First-principles data

## alpha-alumina (R-3c, No. 167), lanthanum dopant on an aluminum site adjacent to a zirconium dopant on an aluminum site, charge -1, spin 1, about C1 symmetry, nucleus: O with 3 Al at 1.82 to 2.02 Å and 1 La at 2.42 Å, 3.35 Å from the atom with the most spin
r2SCAN on HSE06 geometries results
quadrupole coupling eQVzz/h of ¹⁷O: 3.25 MHz
net spin on the atom (in its Voronoi cell): 0.046 electrons

## ferroelectric orthorhombic hafnium oxide, aluminum dopant on a hafnium site adjacent to a nitrogen dopant on an oxygen site, charge -1, spin 1/2, on the O site with 3 Hf at a mean 2.10 Å, about C1 symmetry, nucleus: O with 1 Al at 1.99 Å and 2 Hf at 2.01 to 2.12 Å, 2.63 Å from the atom with the most spin
PBEsol on HSE06 geometries results
remark: the electron may be partly the host's own; the sign means little, as η is near 1
quadrupole coupling eQVzz/h of ¹⁷O: 1.23 MHz